Calculated properties

Compound	Method	Nearest Hf neighbor distance at the minimum-energy binding site [Å]	Adatom height at the lowest-energy site, relative to the outermost atom of the clean surface [Å]	Size of the adatom's Hirshfeld spin moment at its lowest-energy binding site [Bohr magnetons]	E_hcp − E_fcc [eV]
single sulfur atom on the (0001) face of hafnium	PBEsol	2.51	1.70	0.00	0.171